{"compound": "Co at the Σ9 (114)[1-10] symmetric tilt grain boundary in fcc Ir", "system": "0.8 solute atoms per nm²", "method": "RPBE", "remark": "the same calculation in r2SCAN missed its lab check; a lower structure may exist", "segregation energy from its most stable site in bulk Ir (negative if bound) (most stable site) [eV]": -0.26}